Calculated properties

1. NbFeCaPbO6 (F-43m): AM05 (remark: not the ground state) calculated band gap 0.00 eV
2. V2S3Se, sheet, on the lattice of Sn2S3Se: GGA-PBEsol calculated band gap 0.00 eV
3. Ni3PtRu3Fe (P-4m2): GGA-PBEsol calculated band gap 0.00 eV
4. Ga5InN6 (Cm), uniaxial strain ε = +2% along [001]: HSE06@PBE calculated band gap 2.22 eV
5. HfSn3S8, sheet, +1% biaxial strain in its plane: HSE06@PBE calculated band gap 1.84 eV
6. In2NSb (P-4m2), 3 GPa: GGA-PBEsol calculated band gap 0.00 eV
7. VWSi2 (Pmm2), +1.2% (010) biaxial strain: r²SCAN+rVV10 calculated band gap 0.00 eV
8. Ge (Cmcm): HSE06@PBE (remark: doubtful: the step to a band edge, which was taken from another method's bands, may not hold here) calculated band gap 0.65 eV